Simulation summary

r2SCAN-D4//ωB97X-D3(BJ) predicts that gaseous Co(acac)(CO) (name: (acetylacetonato)(carbonyl)cobalt) (remark: the singlet is spin-contaminated, so the true gap is probably about twice this) has a singlet–triplet electronic energy gap (ES − ET) of 0.56 eV.

B2GP-PLYP-D3(BJ)//ωB97X-D3(BJ) predicts that gaseous VCl3(NEt2)⁻ (triplet, anion of: trichloro(diethylamido)vanadium) (remark: the singlet is spin-contaminated, so the true gap is probably about twice this) has a singlet–triplet electronic energy gap (ES − ET) of 0.57 eV.

B2GP-PLYP-D3(BJ)//ωB97X-D3(BJ) predicts that gaseous Co(EtCp)F⁺ (triplet, cation of: (ethylcyclopentadienyl)fluorocobalt) (remark: a ground state's spin is unsure) has a singlet–triplet electronic energy gap (ES − ET) of 0.56 eV and an electronic energy of the S = 2 state relative to the S = 1 state of 0.28 eV.

r2SCAN-D4//ωB97X-D3(BJ) predicts that gaseous Mo(NCMe)2 (name: bis(acetonitrile)molybdenum) (remark: the singlet is spin-contaminated, so the true gap is probably about twice this) has a singlet–triplet electronic energy gap (ES − ET) of 0.25 eV.